Compound	System	Functional	Remark	Result
Al₂SiO₅ glass	reaction Si-O + HCl → Si-Cl + H-O of one molecule with one Si-O bond, one typical site, d(Si–O) = 1.59 Å, ∠Si–O–Al = 143°, attacked Si coordination 4 O, leaving O coordination 1 Si + 1 Al	PBE0-D3(BJ) on r2SCAN+rVV10 geometries	the same calculation in r2SCAN+rVV10 missed its lab check on reaction energies; a learned potential made the glass; the search is unsure in glasses with a metal; the molecule splits at another bond first	net reaction energy E_rxn (reference: molecule in vacuum and empty glass matrix, negative values favorable) 1.33 eV
clean monoclinic HfO₂ (1̄11) surface	reaction SiMe3(NHSiMe3) → SiMe3* + NHSiMe3* (dissociative adsorption), 1.31 nm² supercell	rev-vdW-DF2//r2SCAN+rVV10	not checked against measurements	reactant Ead (negative for exothermic adsorption) -1.24 eV; reaction energy ΔE (separated reactants → product) -1.93 eV